Simulation summary

- a shorted capacitor of polar (Pca21) HfO2 (001) between Pd(111) electrodes, 8 cation planes thick, fcc Pd strained to fit the film, abrupt single-domain model, polarization counted from cubic fluorite: RPBE on r²SCAN+rVV10 geometries (remark: the same calculation in HSE06 missed its lab check; the electrode is strained by up to 5.3%; an electrode reconstructed) Φn (P pointing away from the interface) 2.50 eV, conduction-band offset from the electrode Fermi level (P toward the interface) 3.21 eV, p-type Schottky barrier with polarisation pointing away from the interface 2.10 eV, p-type Schottky barrier with polarisation pointing towards the interface 1.39 eV
- dissociative electron attachment to gas-phase SnF4(NH3) giving SnF3(NH3)⁻ (a weakly bound complex of fragments) + F: CCSD(T)//ωB97X-D3(BJ) (remark: not checked against measurements) thermodynamic threshold energy at 0 K 1.32 eV
- wurtzite aluminium nitride, (Sc_{Al} + Va_{Al}) complex, minimum-energy configuration at every charge state: DFT (r2SCAN) (remark: not checked against measurements) double acceptor level (-1/-2) above Ev 1.94 eV, rate of change with pressure of ET − EV for the (-1/-2) level 9 meV/GPa, d(EC − ET)/dp, -1/-2 level 34 meV/GPa
- F-terminated Si(111) (one F per surface Si atom), recoil ejection of Si from the surface, Si given momentum along the outward surface normal, 4 Si-Si bonds to the rest of the surface, Δz = 2.36 Å below the highest atom, 1.15 nm² cell, 0 K: r²SCAN+rVV10 on r²SCAN geometries (remark: the same calculation in r2SCAN missed its lab check on differences between elements' cohesive energies) neutral Si removal energy at frozen geometry 9.23 eV
- the gas-phase dissociation Mo(CO)(PH3)⁻ (rearranged) → Mo(PH3)⁻ (as loosely held pieces) + CO: ωB97M-V//ωB97X-D3(BJ) (remark: not checked against measurements) ΔE_diss(0 K) 2.81 eV
- wurtzite gallium mononitride (space group P63mc, no. 186), (Sn_{Ga} + F_{i}) complex, charge 0, Cs symmetry, local vibrational mode: the 3rd highest of 6, mostly of atoms other than the defect's F: DFT (r2SCAN) (remark: may lie within the host's longitudinal optical band) fractional contribution to the kinetic energy of the mode from one nitrogen atom located 2.35 Å from the defect fluorine 0.76, proportion of the vibrational mode's kinetic energy localised on the fluorine of the defect 0.09
- α-cristobalite SiO2(101) with single silanols (one OH per surface Si) at 4.9 per nm², reaction O-Ni(dmamp)* + H2O → O-Ni(OH)* + Hdmamp (co-reactant's ligand exchange; following O-H* + Ni(dmamp)2 → O-Ni(dmamp)* + Hdmamp; the grafted Ni is bonded to one O and one OH of the surface; dmamp = 1-dimethylamino-2-methyl-2-propoxo), 1.63 nm² slab cell: r²SCAN+rVV10 (remark: the reference surface isn't in its lowest form; the reference surface relaxed to a lower form) Bader charge of the reacting Ni atom at the transition state 1.03 e, Bader charge of the reacting N atom at the transition state -1.00 e, Bader charge of the reacting H atom at the transition state 0.63 e
- Al(CH3)2 on Al/Ir-terminated IrAl(110) with 9.8 preadsorbed F atoms/nm², simulation cell of 1.02 nm² in the surface plane: optB88-vdW//rev-vdW-DF2 (remark: the same calculation in rev-vdW-DF2 missed its lab check on clean surfaces; the surface itself rearranges; an adsorbed state may be short-lived; the layer has a lower arrangement that the search missed; the search may have missed a lower arrangement of the layer; may include a further rebuilding of the surface; it binds differently on the clean surface) change in adsorbate binding energy from the clean surface (positive = weakened, negative = strengthened) -1.23 eV
- diffusion of the interstitial F along the Σ3 (112)[1-10] symmetric tilt grain boundary in L12 Al3Sc: RPBE (remark: not checked against measurements) defect segregation energy, E_seg, from the Al3Sc bulk to the boundary (negative for attraction) -0.99 eV
- the reaction HCOOH* + F* → HCOO* + HF* on Rh(111) precovered with 9.9 F per nm², 1.01 nm² cell: optB88-vdW//rev-vdW-DF2 (remark: the same calculation in rev-vdW-DF2 missed its lab check on clean surfaces' barriers; an adsorbed state may be short-lived; only an estimate, as no saddle converged) activation energy of the reverse reaction from the separately adsorbed products 1.30 eV
- amorphous mixed oxide of indium, gallium and zinc in the atomic proportions 3:1:1, O atom (bonded to 2 In and 1 Zn; to 2 In and 2 Zn without the defect; 2.29 Å from the defect) at interstitial H (charge +1; as a hydroxyl; nearest metals Zn at 2.3 Å, Zn at 2.5 Å, In at 2.6 Å, In at 2.8 Å and In at 2.8 Å): HSE06 on r²SCAN geometries (remark: such values missed their lab check; a learned potential made the glass; includes a lasting rearrangement of the glass) ¹⁷O QCC (C_Q) -5.16 MHz
- 4H-carborundum, (As_{Si} + C_{i}) complex, minimum-energy configuration at every charge state: hybrid DFT (HSE06) (remark: the spin is unsure; the pair may not be bound; not checked against measurements) defect relaxation volume in charge state +1 at EF = E_VBM 15.0 Å3, V_rel (q = +1, EF = CBM) 15.4 Å3, ∂E^f/∂ε_biax, (001) plane, tensile ε > 0, q = +1, EF = VBM -449 meV/%, strain sensitivity of the defect formation energy under [100] uniaxial tensile stress, signed minimum over orientations (q = +1, Fermi level at VBM) -229 meV/%, max. dE_f/dε over orientations (uniaxial stress ∥ [100], tensile ε > 0, q = +1, EF = E_VBM) -75 meV/%
- GaAlSb2 (space group P-4m2, no. 115), P_{Ga}, ordered compound, μi set to the pure elements: r²SCAN+rVV10 with HSE06 band edges (remark: not checked against measurements) defect formation energy with EF halfway between the VBM and CBM 2.06 eV, lowest-formation-energy charge state at midgap 1 e
- crystalline ZnSe (F-43m) containing 6.25 Cu_Zn impurities per hundred Zn sites (1.4×10²¹ cm⁻³), neutral dopants on a regular lattice, r2SCAN cell of the dopant-free crystal, SOC off: DFT (r2SCAN) (remark: the same calculation in HSE06 missed its lab check; the band is ill-defined at some k-points; the mass is rough, as the band is strongly mixed) hole optical effective mass 0.834 m₀, unscreened Drude plasma energy 1.51 eV
- monoclinic zirconium(IV) oxide (space group P21/c, no. 14), Tc_{Zr}, charge -1, spin 1, about C1 symmetry, nucleus: Zr with 7 O at 2.06 to 2.28 Å, 3.34 Å from the atom with the most spin: r²SCAN on HSE06 geometries (remark: hardly checked against measurements for such a metal; the isotropic part is numerically unsure by about 3 MHz; the isotropic part lacks core polarization; in a test radical the isotropic part was over 25% off the all-electron value) isotropic ⁹¹Zr HFCC -4.34 MHz
- aluminum and hydrogen co-doped monoclinic HfO2 (P21/c) with cation-site and anion-site dopant fractions of 3.12% and 1.56% respectively, fully relaxed Hf31AlO63H supercell, one special quasi-random structure: r²SCAN+rVV10 effective number of nearest neighbors of H 2.3, mean bond length around H 2.109 Å
- the gas-phase ligand exchange Rh(EtCp)(CO)2 + Al(CH3)3 → Rh(CH3)(CO)2 + Al(EtCp)(CH3)2: ωB97M-V on a saddle from the learned potential OrbMol-v2 (remark: not checked against measurements; DFT didn't confirm this saddle) saddle-point electronic energy relative to the reactant asymptote on the singlet PES (step 2 of 2) 30.9 kJ/mol
- monoclinic gallium sesquioxide, (Zn_{Ga} + Zr_{Ga}) complex, charge +1, spin 1/2, on the Ga site with 4 O at a mean 1.84 Å and the Ga site with 6 O at a mean 2.00 Å, about C1 symmetry, nucleus: Ga with 4 O at 1.81 to 1.90 Å, 1.9 Å from the atom with the most spin: hybrid DFT (HSE06) CQ(⁶⁹Ga) 29.8 MHz, EFG asymmetry (Vxx − Vyy)/Vzz 0.73, Voronoi spin population of the atom -0.005 electrons, s-orbital spin population in the atom's PAW sphere -0.004 electrons, p-projected spin magnetization within the atom's PAW sphere -0.008 electrons, integrated d spin density inside the atomic PAW sphere 0.003 electrons
- diamond-cubic Ge (space group Fd-3m), Al on Ge's site next to Sb on Ge's site, at the measured lattice, charge 0, C3v symmetry, local vibrational mode: the 2nd highest of 2, mainly a stretch of Sb-Al: RPBE vibrational wavenumber in the harmonic approximation using a cell with 64 sites and a single k point 329 cm-1
- anion-doped polar o-ZrO2 with 3.12% of the anion sites occupied by N and 1.56% of the O sites vacant as charge compensation, (001) film, 0% biaxial strain, Zr32O61N2 supercell, uniform switching with polar and spacer layers exchanging roles: r²SCAN+rVV10 (remark: not checked against measurements) energy barrier for polarization reversal 49.1 meV per formula unit, ΔE(reversed − initial), same dopant site occupancy 32.6 meV per formula unit, ferroelectric polarization Ps along c, half of the total reversal 2P_s 50.7 μC cm⁻²
- N(CH3)3* → CH3N(CH2)CH3* + H* on the Al-terminated NiAl(100) surface: harmonic transition-state theory on RPBE//rev-vdW-DF2 lg(k_fwd/s⁻¹) at 200 °C 0.7, lg(k_fwd/s⁻¹) at 300 °C 2.8, lg(k_fwd/s⁻¹) at 400 °C 4.2, log10(k_rev/s⁻¹) at 300 °C, per site at unit coverages -3.1, log₁₀ of the surface reaction probability per collision from the gas phase at 300 °C -11.9
- zinc-blende gallium monoarsenide (space group F-43m, no. 216), Mn_{Ga}, charge 0, spin 2, about C3v symmetry, nucleus: As with 4 Ga at 2.45 to 2.46 Å, 6.2 Å from the atom with the most spin, mean of 3 alike: r²SCAN on HSE06 geometries ⁷⁵As NQCC 6.15 MHz, Voronoi spin population of the atom -0.020 electrons
- gaseous Mo(CO)5(thf), name: pentacarbonyl(tetrahydrofuran)molybdenum: binary-encounter-Bethe (BEB) theory on Hartree-Fock orbitals with an ωB97M-V threshold (remark: not checked against measurements) total electron-impact ionization cross section at 50 eV 25.8 Å², total electron-impact ionization cross section at 70 eV 28.5 Å², total electron-impact ionization cross section at 100 eV 28.8 Å², total electron-impact ionization cross section at 200 eV 24.1 Å², total electron-impact ionization cross section at 500 eV 14.8 Å², total electron-impact ionization cross section at 1000 eV 9.12 Å²
- reactant-side complex (gas-phase ligand exchange, BH(CH3)2 + AlH3 → BH2CH3 + AlH2(CH3)), 2S+1 = 1: PW6B95-D3(BJ)//ωB97X-D3(BJ) (remark: not checked against measurements) H − H(separated reactants) at 298 K -123.7 kJ/mol
- a-ZrO2 between two TiN(001) contacts (5.2 extra O/nm²), Ti atom (bonded to 5 N at 2.06 to 2.15 Å and 1 O at 2.15 Å; bonded to the added O; 2.2 Å into the electrode from the electrode's outer plane) at interstitial O (2.3 Å into the electrode from the electrode's outer plane) in a stack: PBEsol ΔSCF on r²SCAN geometries (remark: atoms' shifts narrowly missed their lab check; one small model of the interface; includes a wider rearrangement of the stack; atoms move off their sites) Ti 2p BE shift vs. the same atom without the defect 0.07 eV, Ti 2p chemical shift due to initial-state effects, relative to the same atom in the defect-free system 0.16 eV, ΔEB^final(Ti 2p), screening term only, vs. the same atom without the defect -0.09 eV
- Si–Ge bond cleavage in Si(GeH3)(SiH3)(OH)-GeH3 (a cluster model of SiGe) by HF2⁻ in aqueous solution, associative pathway, 3 additional explicit waters, etchant concentration 1 mol/L: LC-ωPBE-D3(BJ)/SMD//B3LYP-D4 (remark: this method missed its lab check; the change with temperature is unreliable; ωB97M-V's barriers for Ge and SiGe are far above those from measured etch rates) log10 of the Eyring rate constant per bond (s⁻¹) at 80 °C and 1 M etchant -0.8
- O dangling bond (backed by one Si) with F in place of the O near the interface of amorphous SiO2 on monolayer MoS2, at a depth of 0.5 Å in amorphous SiO2 from interface 1: HSE06+D3(BJ) (remark: one site in one model; shallow levels aren't counted) stable net charge for a Fermi energy anywhere between the band edges of the MoS2 monolayer 0.00 e
- monoclinic HfO2 (space group P21/c), La on Hf's site next to Nb on Hf's site, charge +2, spin 1, about C1 symmetry, nucleus: O with 3 Hf at 2.13 to 2.16 Å, 1 O at 2.36 Å and 1 La at 2.37 Å, 2.36 Å from the atom with the most spin: hybrid DFT (HSE06) (remark: the sign means little, as η is near 1) ¹⁷O quadrupolar coupling constant CQ -0.63 MHz, EFG asymmetry (Vxx − Vyy)/Vzz 0.95
- elementary step CH3OH* → CH2OH* + H* on O-covered Ru(0001) with 11.8 preadsorbed O atoms per nm², simulation cell of 1.02 nm² in the surface plane: rev-vdW-DF2 (remark: the barrier may be too high, as the path starts above the reactants' lowest state) length of the breaking C-H bond in the transition state 1.74 Å, imaginary frequency of the transition state (magnitude, rigid slab) 738 cm-1, net Bader charge of the adsorbate at the transition state 0.11 e, ZPE correction to Ea,fwd -0.17 eV
- non-crystalline Ta2O5, one triplet O2 molecule, at one cell's bottleneck, in a ring of 6 Ta and 6 O atoms, centred 1.67 Å from the nearest atom of the undisturbed glass, closest contact O to O 2.32 Å, at the transition state: r²SCAN+rVV10 (remark: a learned potential made the glass; bonds of the glass change; the search can miss sites where the gas takes an electron or reacts) sum of the net Bader charges of the molecule's atoms -0.16 e, on-molecule spin as a fraction of the free-molecule spin (S/S_free) 0.89, bond length of the molecule 1.246 Å, Δr_max of the host atoms 1.08 Å, distortion energy of the glass matrix 1.18 eV
- reaction SiH3N(CH3)2* → N(CH3)2* + SiH3* on Si-terminated C54-TiSi2(111) precovered with 3.7 N(CH3)2 per nm², simulation cell of 1.36 nm² in the surface plane: r²SCAN+rVV10//rev-vdW-DF2 (remark: the same calculation in rev-vdW-DF2 missed its lab check on clean surfaces' barriers; an adsorbed state may be short-lived; it may split as it lands; the layer rearranges into a higher form than its reference, and a lower one may exist; the barrier may be far too high, as the top wasn't joined to the reactant; no saddle, as the path falls straight to the products) barrier along the proposed path, relative to the adsorbed reactant 1.16 eV
- BaTiO3 (perovskite, 8 f.u. cell, 1 Zn in place of Ti, 2 La in place of Ba), most stable configuration found, fully relaxed, monoclinic Cm, pseudocubic a ≤ b ≤ c: r²SCAN+rVV10 (remark: not checked against measurements; includes local shifts around the defects) polar displacement parallel to a averaged over titanium sites 0.029 Å, mean Ti polar displacement ⟨ub⟩ 0.096 Å, mean Ti polar displacement ⟨uc⟩ 0.096 Å